Simulation summary

According to GGA-PBE, Ag_Au in LaAu2Si2 [I4/mmm, No. 139] (sublattice concentration 1/10) has a DOS near EF (about ±0.4 eV) of 0.286 states/eV per atom.